a-Ge17As8Se75 / r2SCAN+rVV10 (remark: a learned potential made the glass) / electronic dielectric constant 6.55 / static dielectric constant 8.92
amorphous 49ZnO·22GeO2·17HfO2·12SnO2 / r2SCAN+rVV10 (remark: a learned potential made the glass) / mean Born charge (Ge) 3.51 e / mean Born charge (Hf) 4.80 e / mean Born charge (O) -2.09 e / mean Born charge (Sn) 4.00 e / mean Born charge (Zn) 2.21 e
a-W25O75, Ce substituting for W, site-mean value, Fermi energy at the valence band edge, chemical potentials from face-centered cubic cerium and body-centered cubic tungsten / r²SCAN (remark: the same calculation in HSE06 failed its lab check; a learned potential made the glass) / formation energy (charge 0) -0.86 eV / formation energy (charge -1) 0.74 eV / formation energy (charge -2) 1.23 eV / formation energy (charge -3) 3.72 eV
amorphous 39.3In2O3·32.6GeO2·19.3ZnO·8.9Al2O3 / r2SCAN+rVV10 (remark: a learned potential made the glass) / density 5.73 g/cm³
a-Si37B35H28 (2.081 g/cm3) / r2SCAN+rVV10 (remark: a learned potential made the glass) / mean Born charge (B) -0.22 e / mean Born charge (H) -0.40 e / mean Born charge (Si) 0.54 e
a-La40O60, interstitial C / HSE06 (remark: this method failed its lab check; a learned potential made the glass; often metastable) / standard deviation over sites of the transition level above valence band (+1/0) 0.18 eV / standard deviation over sites of the transition level above valence band (0/-1) 0.34 eV / standard deviation over sites of the transition level above valence band (-1/-2) 0.11 eV / standard deviation over sites of the transition level above valence band (+1/-1) 0.25 eV / standard deviation over sites of the transition level above valence band (0/-2) 0.17 eV
amorphous 44.9Al2O3·42SiO2·13HfO2 / r2SCAN with HSE06's shift (remark: a learned potential made the glass) / calculated Tauc gap 6.036 eV / refractive index at 633 nm 1.647
amorphous 60.4SiO2·18.3Ta2O5·21.3HfO2 / r2SCAN with HSE06's shift (remark: a learned potential made the glass) / calculated Tauc gap 5.167 eV / refractive index at 633 nm 1.744